| compound | symmetry | functional | formation energy from the elements [eV per atom] |
|---|---|---|---|
| Li$_2$SnTe$_3$ | Imm2, no. 44 | GGA-PBEsol | -0.53 |